DFT results

Holes in In2Te2Se [I41md, no. 109] was studied in HSE06 with spin–orbit coupling, where its Seebeck coefficient S at T = 300 K and doping concentration 1e+18 cm⁻³ equals 411 uV/K, its Seebeck coefficient S at T = 300 K and doping concentration 1e+19 cm⁻³ equals 228 uV/K, its Seebeck coefficient S at T = 300 K and doping concentration 1e+20 cm⁻³ equals 108 uV/K and its Seebeck coefficient S at T = 300 K and doping concentration 1e+21 cm⁻³ equals 56 uV/K.
Electron transport in Bi3ScS6 [R-3, no. 148] was studied in HSE06 with spin–orbit coupling, where its Seebeck coefficient S at T = 300 K and doping concentration 1e+18 cm⁻³ equals -606 uV/K, its Seebeck coefficient S at T = 300 K and doping concentration 1e+19 cm⁻³ equals -408 uV/K, its Seebeck coefficient S at T = 300 K and doping concentration 1e+20 cm⁻³ equals -216 uV/K and its Seebeck coefficient S at T = 300 K and doping concentration 1e+21 cm⁻³ equals -45 uV/K.
Within HSE06, HoVO3 [Pnma, no. 62] is found to have a clamped-ion dielectric permittivity ε(∞) of 4.67, a refr. index of 2.16, a Δn of 0.065, a normal-incidence reflectivity from ε_∞ of 0.135 and an optical polarizability of 7.28 Å³ per formula unit.
Within r²SCAN+rVV10, ZrSnSe4 [Imm2] is found to have a first moment of the normalized zirconium partial phonon density of states of 167 cm-1, a first moment of the normalized tin partial phonon density of states of 96 cm-1 and a first moment of the normalized selenium partial phonon density of states of 141 cm-1.
NdAg2Ge2 [I4/mmm, no. 139] was studied in r2SCAN, where its linear strain along a (%) per 1% increase in volume equals 0.35 and its percentage change in lattice constant c for a volume change of 1% equals 0.30.
Within HSE06 with spin–orbit coupling, electron transport in TlVO3 [Pbcm, no. 57] is found to have a Seebeck coefficient S at T = 600 K and doping concentration 1e+18 cm⁻³ of -793 uV/K, a Seebeck coefficient S at T = 600 K and doping concentration 1e+19 cm⁻³ of -594 uV/K, a Seebeck coefficient S at T = 600 K and doping concentration 1e+20 cm⁻³ of -397 uV/K and a Seebeck coefficient S at T = 600 K and doping concentration 1e+21 cm⁻³ of -204 uV/K.
CaFeGaO4 [Cmcm] (at 300 K) was studied in r²SCAN+U, where its median group speed of heat-carrying modes in the direction of poorest heat conduction equals 2.3 km s⁻¹ and its median relaxation time of heat-carrying phonons along the lowest-κ direction equals 11 ps.
AgCuZrTe3 [C2/m, no. 12] was studied in r²SCAN with spin–orbit coupling (remark: The undoped crystal's own electrons and holes change the coefficient by 10 μV/K or more up to 10¹⁸ per cm³ at 300 K, up to 10¹⁹ at 600 K and up to 10²⁰ at 900 K, and the second set's often at heavier doping and lower temperature too. Those values hang on the gap, and on giving electrons and holes the same relaxation time. r2SCAN usually makes a gap too narrow. HSE06 gives these bands a gap of 0.54 eV), where its Seebeck coefficient S (undoped, DOS scattering, 300 K) equals 420 uV/K, its Seebeck coefficient S (undoped, DOS scattering, 600 K) equals 194 uV/K and its Seebeck coefficient S (undoped, DOS scattering, 900 K) equals 113 uV/K.
Within HSE06 with spin–orbit coupling, electron transport in Cu2HgSiSe3S [Cm, no. 8] is found to have a maximum power factor per unit relaxation time (PF/τ) for Seebeck magnitudes ≥ 100 μV/K at 300 K of 1.5 ×10¹⁰ W/(m K² s) and a maximum power factor per unit relaxation time (PF/τ) for Seebeck magnitudes ≥ 100 μV/K at 600 K of 4.3 ×10¹⁰ W/(m K² s).
Within r2SCAN, WTeO6 [R-3, no. 148] (at 300 K) is found to have a frequency ω at which the normalized cumulative κ_L of 100 nm grains reaches 50% of 108 cm-1 and a frequency ω at which the normalized cumulative κ_L of 100 nm grains reaches 90% of 208 cm-1.
La3ZnO6 [Cmc21, no. 36] was studied in r2SCAN (remark: has imaginary modes; may be too low, without LO-TO splitting), where its highest phonon frequency ω_max equals 551 cm-1.
Within HSE06 with spin–orbit coupling, electron transport in K2ZnBr4 [P21, no. 4] is found to have a Seebeck coefficient S at T = 600 K and doping concentration 1e+18 cm⁻³ of -458 uV/K, a Seebeck coefficient S at T = 600 K and doping concentration 1e+19 cm⁻³ of -264 uV/K and a Seebeck coefficient S at T = 600 K and doping concentration 1e+20 cm⁻³ of -100 uV/K.